DFT results

rev-vdW-DF2 predicts that *CH3NC(CH3)O → *CH3NC(CH2)O + *H over Ru(10-11) (remark: this method missed its lab check) has a forward barrier E_a,fwd, referenced to the adsorbed reactant of 0.53 eV.

r2SCAN+rVV10//rev-vdW-DF2 gives *HCOOH → *CHOH + *O over Mo(110) (remark: the same calculation in rev-vdW-DF2 missed its lab check) a forward barrier E_a,fwd, referenced to the adsorbed reactant of 0.40 eV and a transition-state energy relative to the gas-phase reactant of -1.54 eV.